First-principles data

* amorphous Al2O3 surface with an OH density of 7.2 nm⁻², MoO2Cl2 adsorbed on a full inhibitor layer of benzotriazole (bound by benzotriazole + OH* → C6H4N3* + H2O; 3.6 per nm²), A = 1.11 nm² per cell: ωB97M-V//r²SCAN+rVV10 (remark: not checked against measurements; one patch of a glass that a learned potential made; the slab has a lower form) molecular E_ads, negative for exothermic adsorption -0.55 eV
* single calcium adatom on an unsupported perfect monolayer of h-BN, adatom at its adsorption site, supercell with 72 sheet atoms: HSE06+rVV10 on r²SCAN+rVV10 geometries HOMO level, with the atom-side vacuum level as zero -3.86 eV, LUMO energy referenced to vacuum at the atom-bearing face -1.43 eV
* anion fragmentation (GeCl(OH)⁻ → GeCl + OH⁻, gas phase): ωB97M-V//ωB97X-D3(BJ) (remark: not checked against measurements) dissociation energy D_0 3.48 eV
* amorphous gallium zinc oxide with an atomic Ga:Zn ratio of 1:2, Zn atom (neighbours O at 1.92, 1.92, 2.02 and 2.32 Å; nearest metal Ga at 2.87 Å; 2.09 Å from the defect) at an O vacancy (charge +1; the missing O was bonded to 4 Zn; nearest metals Zn at 1.7 Å, Zn at 2.1 Å, Zn at 2.1 Å, Zn at 2.6 Å and Zn at 3.2 Å): r²SCAN (remark: not checked against measurements; a learned potential made the glass; the isotropic part lacks core polarization; this form is never the stable one in HSE06) a_iso(⁶⁷Zn) 10.3 MHz, ⁶⁷Zn hyperfine principal value (smallest in magnitude) 4.6 MHz, intermediate-magnitude principal value of the ⁶⁷Zn hyperfine tensor 10.2 MHz, ⁶⁷Zn hyperfine principal value (largest in magnitude) 16.0 MHz
* amorphous HfO2 surface with an OH density of 6.7 nm⁻², bis(ethylcyclopentadienyl)ruthenium adsorbed on a full inhibitor layer of 3-hexyne (bound by hexyne + H* → C6H11*; 2.5 per nm²), A = 1.19 nm² per cell: transition-state theory on r²SCAN+rVV10 (remark: not checked against measurements; one patch of a glass that a learned potential made; with estimated vibrations) Arrhenius activation energy of molecular desorption at 250 °C 0.66 eV, log10 of the desorption prefactor of the molecularly adsorbed species in s⁻¹ at 250 °C 18.2, log10[k_des,mol (s⁻¹)] at 150 °C 10.3, log10[k_des,mol (s⁻¹)] at 250 °C 11.9, log10[k_des,mol (s⁻¹)] at 350 °C 12.9
* low quartz (SiO2), defect pair of boron incorporated on the silicon sublattice and an oxygen vacancy, overall spin moment 0 μB when the defect charge is +1, 1 μB when it is 0, metastable arrangement when it is 0: HISS (remark: one vibration describes it poorly; from an extrapolated curve; such values missed their lab check) Huang–Rhys factor in charge state 0, starting from the geometry of charge state +1 210
* amorphous 1:3:2 indium-gallium-zinc oxide, O atom (neighbours Ga at 1.85 Å (which has 4 O), Ga at 1.85 Å (4 O), Zn at 1.89 Å (3 O); 2.84 Å from the defect) at an O vacancy (charge 0; the missing O was bonded to 2 Ga and 1 Zn; nearest metals Ga at 1.5 Å, Ga at 1.8 Å, Zn at 2.7 Å, Ga at 3.4 Å and Zn at 3.5 Å): LAK with a full core hole on r²SCAN geometries (remark: such values missed their lab check; a learned potential made the glass) O K-edge absorption onset shift relative to the same atom without the defect 0.36 eV, ΔE_centroid (O K-edge XAS, relative to the same atom without the defect) 0.11 eV
* c-[C(C(CH2)2)CH(O)CHC(CH)CHCH]* + O* → c-[C(C(CH2)2)CH(O)CHC(C)CHCH]* + OH* on Ru(0001): r²SCAN+rVV10//rev-vdW-DF2 (remark: the same calculation in rev-vdW-DF2 missed its lab check) transition-state energy relative to the separately adsorbed reactants 1.55 eV
* the gas-phase dissociation SiMe2(OSiMe3)⁻ → SiMe2 + OSiMe3⁻: ωB97M-V//ωB97X-D3(BJ) (remark: not checked against measurements) dissociation energy D_0 2.65 eV
* P21/c monoclinic phase of Hf0.5Zr0.5O2 with Y dopants at 6.25% of cation sites and charge-neutralizing O vacancies at 1.56% of sites, Hf15Zr15Y2O63 SQS supercell, one configuration, matched to the polar phase's (001) plane at +3% biaxial strain, own lowest-energy orientation: HSE06 on r²SCAN+rVV10 geometries (remark: not checked against measurements) calculated band gap E_g (counting any defect levels) 5.27 eV
* planar-constrained hexagonal h-Al0.83Sc0.17N with 8.33% of the cations replaced by In, zero stress, one Al36Sc8In4N48 special quasirandom structure (SQS): LDA (remark: not checked against measurements) relative energy (wurtzite phase = 0) 142.6 meV per formula unit
* product complex of the gas-phase abstraction Ru(CH2CHCHCH2)(PhEt) + OH → Ru(cyclo[C(CHCH3)CHCHCHCHCH])(CH2CHCHCH2) + H2O, doublet; PhEt: ethylbenzene: PW6B95-D3(BJ)//ωB97X-D3(BJ) (remark: not checked against measurements) relative enthalpy ΔH at 298 K (isolated reactants taken as zero) -140.4 kJ/mol
* surface reaction TiBr2(ads) + H(ads) → TiBr(ads) + HBr(ads) on Si-terminated TiSi(210) (lattice parameters b < c < a): optB88-vdW//rev-vdW-DF2 (remark: this method puts whole depositions too far uphill) reaction energy for separately adsorbed reactants and products 2.33 eV
* Si(100) (2×1) reconstructed surface with every dimer atom capped by one H, reaction Si(nPr)(OMe)3 → Si(nPr)(OMe)2* + OMe* (opening one of the surface's Si-Si bonds; Si(nPr)(OMe)3 = trimethoxy(propyl)silane), A = 1.18 nm² per cell: optB88-vdW//r²SCAN+rVV10 (remark: r2SCAN+rVV10 missed its lab check on barriers) ΔE‡ (from the adsorbed state) 1.61 eV, transition-state energy referenced to the reactants at infinite separation 0.90 eV
* ion-pair production in the gas phase (e + HfF4(NH3) → NH3⁺ + HfF4⁻ + e): r²SCAN-D4//ωB97X-D3(BJ) (remark: not checked against measurements) thermodynamic threshold (T = 0 K) 10.51 eV
* GaN(0001), with three Cl for every four top Ga atoms, one impact of a neutral 25 eV Ne atom, incident along the normal, on a line that passes 1.42 Å from Cl 1.8 Å above the top and 0.16 Å from Ga 0.1 Å below the top, slab at 0 K: r²SCAN molecular dynamics (remark: not checked against measurements; one trajectory, not a mean) number of slab bonds that remain broken 0.00